| crystal | symmetry | system | theory | remark | result |
|---|---|---|---|---|---|
| MoN | No. 62 | ruthenium substitutional on molybdenum, rich limits set by the pure elements or spontaneous vacancies, ignoring other compounds | RPBE on r2SCAN geometries | not checked against measurements; the perfect host can distort, which makes this less sure | defect formation energy of dissolved Ru, Mo-rich chemical potentials, bulk Ru reference 1.80 eV; defect formation energy of dissolved Ru, N-rich chemical potentials, bulk Ru reference 1.36 eV |
| MoC | No. 187 | cobalt substitutional on molybdenum | r2SCAN | not checked against measurements | defect formation energy of dissolved Co, chemical potentials fixed by bulk Co and bulk Mo 2.75 eV |
| Al3Ti | No. 139 | iron substitutional on aluminum, the lowest of the inequivalent sites, rich limits set by the pure elements or spontaneous vacancies, ignoring other compounds | PBEsol on r2SCAN geometries | not checked against measurements | defect formation energy of dissolved Fe, Ti-rich chemical potentials, bulk Fe reference 0.75 eV; defect formation energy of dissolved Fe, Al-rich chemical potentials, bulk Fe reference 1.29 eV |
| OSG (SiCOH) with two methyl groups per three Si atoms (modeled as Si27C18O45H54) | - | one HF molecule, at one cell's lowest site, centred 2.61 Å from the nearest atom of the undisturbed glass, closest contact H to O 1.69 Å | PBE0-D3(BJ) on r2SCAN+rVV10 geometries | not checked against measurements; the glass is a bond-switching model | gas insertion energy E_ins (w.r.t. the free gas, negative for binding) -0.46 eV |
| interstitial Sc in amorphous Al2O3 | - | charge 0, mean over cells' lowest sites | HSE06 on r2SCAN geometries | not checked against measurements; a learned potential made the glass; charge or spin leaves the guest in some cells; an electronic state is unsure; the glass settled further in some cells | insertion energy relative to an isolated Sc atom -2.65 eV |
| an extra Al atom in amorphous CaMgSi2O6 | - | charge +3, Fermi level at mid-gap, mean over cells' lowest sites | r2SCAN | not checked against measurements; a learned potential made the glass | solution energy referenced to bulk Al -2.25 eV; insertion energy relative to an isolated Al atom -5.84 eV |
| amorphous silicon oxyfluoride (SiOF) whose F atomic fraction is 7% (represented by Si36F8O68) | - | one H2O molecule, at one cell's lowest site, centred 2.85 Å from the nearest atom of the undisturbed glass, closest contact H to F 1.93 Å | rev-vdW-DF2 on r2SCAN+rVV10 geometries | not checked against measurements; the glass is a bond-switching model | gas insertion energy E_ins (w.r.t. the free gas, negative for binding) -0.42 eV |
| CuAl2 | I4/mcm | N trapped at a vacancy of Cu, N next to 4 Al, including the vacancy's formation, N taken from NH3 with release of H2, removed Cu referred to the pure element | PBEsol on rescaled r2SCAN geometries | not checked against measurements | dissolution energy neglecting zero-point vibrations 0.89 eV; ZPE-corrected solution energy (ZPE from r2SCAN) 0.48 eV |
| interstitial Pd in amorphous Ti37Al27C36 | - | relaxed from the largest voids, mean over sites | r2SCAN | not checked against measurements; a learned potential made the glass | solution energy referenced to bulk Pd -0.96 eV |
| Nb4N3 | No. 139 | tungsten substitutional on niobium, the lowest of the inequivalent sites, rich limits set by the pure elements or spontaneous vacancies, ignoring other compounds | RPBE on r2SCAN geometries | not checked against measurements | defect formation energy of dissolved W, Nb-rich chemical potentials, bulk W reference 1.29 eV; defect formation energy of dissolved W, N-rich chemical potentials, bulk W reference -0.08 eV |
| Cs_i in CDO (SiCOH), CH3/Si = 2/3 | - | charge +1, Fermi level at mid-gap, mean over cells' lowest sites | PBEsol on r2SCAN geometries | not checked against measurements; the glass is a bond-switching model | solution energy referenced to bulk Cs -1.94 eV; insertion energy relative to an isolated Cs atom -2.72 eV |
| interstitial Ir in amorphous Si3N4 | - | charge +3, Fermi level at mid-gap, mean over cells' lowest sites | r2SCAN | not checked against measurements; a learned potential made the glass; charge or spin leaves the guest in some cells; an electronic state is unsure; the guest binds to a flaw of the glass in some cells | solution energy referenced to bulk Ir 6.17 eV; insertion energy relative to an isolated Ir atom -0.94 eV |